* α-cristobalite SiO₂(101) slab terminated with chlorine at 4.9 atoms/nm², reaction SiMe3(NMe2) → SiMe3* + NMe2* (opening one of the surface's Si-O bonds; SiMe3(NMe2) = (dimethylamino)trimethylsilane), 1.63 nm² surface unit cell: optB88-vdW//r2SCAN+rVV10 (remark: not checked against measurements) reaction energy from the separated reactants to the adsorbed products 1.94 eV
* substitutional nitrogen impurity (N_O) in amorphous InGaZnO₄, O site, original bond lengths Ga–O 1.86 Å, In–O 2.17 Å, Zn–O 2.18 and 2.19 Å: HSE06 (remark: a learned potential made the glass; not checked against measurements, and a related check on crystals missed; one site in one model) E(1−/1+) - E_VBM 2.04 eV